Computed values

optB88-vdW//r²SCAN+rVV10 predicts that the reaction O-H* + MoO2Cl2 → O-MoO2Cl* + HCl at a full inhibitor layer of bis(dimethylamino)dimethylsilane (bound by SiMe2(NMe2)2 + H* → SiC4H12N* + C2H7N; 1.7 per nm²) on amorphous HfO2 with 6.7 OH per nm² (1.19 nm² cell) (remark: not checked against measurements; one patch of a glass that a learned potential made) has an energy of the separated products relative to the separated reactants of -0.91 eV.